Computed values

perfect crystal of fcc Cu, pulled normal to (111) at 0 K with the lateral lattice held and no shear, in its smallest cell, which allows no slip, tension positive by RPBE → normal stress at 30% strain 17.0 GPa